Calculated properties

crystal; symmetry; system; method; remark; result
quartz (silica); No. 154; F–C complex (F_i–C_O), most favourable atomic arrangement for each defect charge; r2SCAN; not checked against measurements; V_rel (q = 0) 18.5 Å³
HZO; No. 7; La atom occupying a Hf lattice site, polar orthorhombic phase, Hf and Zr in alternate (001) planes, charge 0, spin 1/2, about C1 symmetry, nucleus: Zr with 7 O at 2.03 to 2.27 Å, 2.27 Å from the atom with the most spin; PBEsol on HSE06 geometries; "a lower, rearranged state exists; the defect's images may have set the spin's place; the isotropic part lacks core polarization"; anisotropic component (A∥ − A_iso)/2 of the ⁹¹Zr hyperfine tensor -0.64 MHz
gas-phase reaction GePh4 → GePh3 + Ph; -; -; r²SCAN-D4//PBE0-D3(BJ); not checked against measurements; bond dissociation enthalpy, ΔH_298 340.1 kJ/mol
indium gallium zinc oxide; No. 160; Zr atom occupying a Zn lattice site, under the most favourable growth conditions for the dopant, Δμ_Zr = -5.1 eV and Δμ_Zn = -0.21 eV relative to the elemental phases; r²SCAN with HSE06 band edges; not checked against measurements; "formation energy E_f of the defect with charge +2 for a Fermi level at the top of the valence band -4.70 eV; defect formation enthalpy with the Fermi energy at midgap -1.67 eV"
amorphous indium zinc oxide with an atomic In:Zn ratio of 1:3; -; "Zn atom (bonded to 5 O; 3.75 Å from the defect) at an O vacancy (charge +2; the missing O was bonded to 3 In and 1 Zn; nearest metals Zn at 1.7 Å, In at 2.6 Å, In at 2.7 Å, In at 2.8 Å and Zn at 3.2 Å)"; LAK on r²SCAN geometries; "such values missed their lab check; a learned potential made the glass; includes a lasting rearrangement of the glass"; nuclear quadrupole coupling constant C_Q of ⁶⁷Zn 20.6 MHz
dissociative electron capture by gaseous SiFClBr2 to give SiFClBr⁻ and atomic bromine; -; -; CCSD(T)//ωB97X-D3(BJ); not checked against measurements; 0 K thermochemical limit for the reaction 1.09 eV
β-Si3N4(0001) surface with 6.0 NH2/nm² and 6.0 NH/nm²; -; reaction N-H* + SiMe3(NMe2) → N-SiMe2(NMe2)* + CH4 (first ligand exchange), 1.50 nm² simulation cell; r²SCAN+rVV10; not checked against measurements; "adsorption energy prior to reaction, negative for binding -0.54 eV; reaction energy after desorption of the gaseous product, relative to the separated reactants -1.09 eV; E_rxn at the most stable site found (separated products vs. separated reactants) -1.18 eV; energy of reaction from isolated reactants to adsorbed products, before any product desorbs -1.12 eV; energy of desorption of the gaseous product 0.03 eV"
gas-phase reaction Ge(OiPr)4 + H2O → Ge(OH)(OiPr)3 + iPrOH; -; -; ωB97M-V//PBE0-D3(BJ); not checked against measurements; "molar enthalpy of reaction, Δ_rH_m, at 298 K 8.5 kJ/mol; reaction Gibbs free energy at 298 K and 1 bar -7 kJ/mol; reaction Gibbs free energy at 500 K and 1 bar -19 kJ/mol; reaction Gibbs free energy at 700 K and 1 bar -32 kJ/mol"
alpha-tin monoxide; -; F atom occupying an O lattice site, charge +1, atom: Sn with 3 O at 2.14 to 2.23 Å and 1 F at 2.37 Å, 2.4 Å from the defect; HSE06 ΔSCF on r²SCAN geometries; such values missed their lab check, which had only other elements; Sn 3d core-level shift relative to the perfect crystal 0.40 eV
amorphous Ga-Zn oxide (Ga:Zn = 1:2); -; "Ga atom (neighbours O at 1.83, 1.87 and 1.88 Å; H at 1.65 Å; nearest metal Zn at 2.83 Å; 1.65 Å from the defect) at an O vacancy holding one H (charge 0; as H on metal; the missing O was bonded to 1 Ga and 3 Zn; nearest metals Ga at 1.8 Å, Zn at 2.1 Å, Zn at 2.2 Å, Zn at 3.0 Å and Ga at 3.3 Å)"; r2SCAN; "a learned potential made the glass; this form is never the stable one in HSE06"; "integrated s spin density within the atom's PAW sphere 0.004 electrons; on-site p spin magnetisation within the PAW radius 0.007 electrons; l = 2 spin population in the atom's PAW augmentation sphere 0.001 electrons"
protonolysis reaction BBr3(g) + HCl(g) → BBr2Cl(g) + HBr(g); -; -; PW6B95-D3(BJ)//ωB97X-D3(BJ); the same calculation in ωB97M-V missed its lab check on activation energies; enthalpic barrier at 298 K from infinitely separated reactants along the singlet reaction path 79.8 kJ/mol
bare amorphous Al2O3; -; reaction Al* + HfCl4(g) → [1 Hf in Al's place, with 1 Cl adsorbed]* + AlCl3(g) at a top Al atom (originally bonded to 3 O), 1.11 nm² cell; r²SCAN+rVV10; "not checked against measurements; one patch of a glass that a learned potential made"; ΔE_rxn of the conversion -0.07 eV
a-InGaZnO (In:Ga:Zn = 1:4:1); -; "O atom (bonded to 1 In, 1 Ga and 1 Zn; 2.86 Å from the defect) at an O vacancy (charge 0; the missing O was bonded to 3 Ga; nearest metals Ga at 1.4 Å, Ga at 1.6 Å, Ga at 2.1 Å, Ga at 2.8 Å and Ga at 3.4 Å)"; r2SCAN; "not checked against measurements; a learned potential made the glass; with the core hole its sign may differ"; "O 1s BE shift (initial state only) vs. mean O BE of the defect-free film -0.74 eV; defect-induced initial-state shift in the O 1s binding energy of the same atom -0.29 eV"
S site substituted by O2 in free-standing 2D 1T-PtS2; -; -; HSE06; "a hybrid suits the metal reservoir poorly; a lower bound, as the guest's own compounds aren't counted; not checked against measurements"; "E_f (q = 0, Pt-rich, μ_O from O2 gas) -1.02 eV; E_f (q = 0, S-rich, μ_O from O2 gas) -0.30 eV"
Ir self-diffusion along the coherent interface of Ir(111) with Ru(0001); -; 1:1 lattice match, 0° rotation, strains of 0.5% and 0.5% in Ru; r2SCAN; "this method missed its lab check; an idealized interface"; "activation enthalpy of diffusion in the [-101] direction, including any defect formation enthalpy 4.28 eV; activation enthalpy of diffusion in the [1-21] direction, including any defect formation enthalpy 4.28 eV"
the gas-phase dissociation TaBr2 → TaBr + Br; -; -; CCSD(T)//ωB97X-D3(BJ); "not checked against measurements; includes a large, rough spin-orbit shift; a ground state's spin is unsure"; BDE at 0 K 4.37 eV
non-crystalline La2Si2O7; -; reaction La-O + H2O → La-OH + H-O of one molecule with one La-O bond, for one 2.16 Å La–O bond chosen for its low-energy transition state, attacked La coordinated by 6 O, leaving O by 3 La, La–O–La angles 127° and 138° to that bond; transition-state theory on r²SCAN+rVV10; "not checked against measurements; a learned potential made the glass; other bonds change too; the attacked bond doesn't fully break; a higher saddle may lie on the way; no tunnelling or back reaction"; "decadic logarithm of the kinetic prefactor in s⁻¹ with the zero-point vibrational term at 25 °C 14.9; decadic logarithm of the kinetic prefactor in s⁻¹ with the zero-point vibrational term at 400 °C 14.0; decadic logarithm of the kinetic prefactor in s⁻¹ with the zero-point vibrational term at 900 °C 13.8"
indium nitride; No. 186; glide on (0001) with slip vector 1/3[1-100], glide set, free-electron concentration of 10×10²⁰ cm⁻³; HSE06 on r²SCAN geometries; "not checked against measurements; the cell has little or no gap"; "unstable stacking fault energy γ_usf with relaxation only normal to the slip plane 1443 mJ/m²; γ-surface energy at the full slip vector, atoms relaxed only perpendicular to the slip plane 85.4 mJ/m²"
reaction MoH2Cp2* → MoHCp2* + H* on Si-terminated Mo3Si(110); -; -; RPBE//rev-vdW-DF2; -; ETS − E(gas-phase reactant) 0.48 eV
YGe3; Cmcm; r2SCAN structure, axes c < a < b; PBEsol + Boltzmann transport with a constant mean free path; "the same calculation in r2SCAN missed its lab check; so anisotropic that a polycrystal's value can lie far from the mean"; "nH(295 K) from the magnitude of the mean Hall coefficient 5.80 ×10²² cm⁻³; ratio of Hall mobility to mean free path (in nm) at 295 K 0.677 cm2/V·s"
gas-phase ion-pair formation e⁻ + GeH2(iBu) → GeH(iBu)⁺ + H⁻ + e⁻; -; -; B2GP-PLYP-D3(BJ)//ωB97X-D3(BJ); not checked against measurements; 0 K thermochemical limit for the reaction 9.67 eV
nickel monosilicide; No. 62; Cl hopping between interstitial positions, at rest Cl takes a site of Si and pushes that atom out, at the highest saddle for diffusion along [100], Cl next to 2 Ni and 2 Si, host Si displaced off the lattice sites; r2SCAN; -; "Cl Bader charge -0.80 e; volume of the Cl atom's Bader basin 14.6 Å³"
Sn + Hg system (two neutral atoms in free space); -; pair potential normalized to the Coulomb repulsion of the bare nuclei, lowest electronic state obtained; scalar-relativistic r²SCAN; not checked against measurements; "Coulomb screening function at an internuclear distance of 0.4 Å 0.0603; Coulomb screening function at an internuclear distance of 0.45 Å 0.0474; Coulomb screening function at an internuclear distance of 0.5 Å 0.0381; Coulomb screening function at an internuclear distance of 0.6 Å 0.0257; Coulomb screening function at an internuclear distance of 0.7 Å 0.0173; Coulomb screening function at an internuclear distance of 0.8 Å 0.0118"
bare Ru(0001) slab; -; (tert-butylimido)tris(dimethylamido)tantalum adsorbed, 1.01 nm² supercell, gas pressure 10 Pa; transition-state theory on rev-vdW-DF2//r²SCAN+rVV10; "this method missed its lab check on desorption; crowded by its periodic images"; log10 of the equilibrium fractional coverage by the intact molecule at 250 °C, ignoring reactions 0.0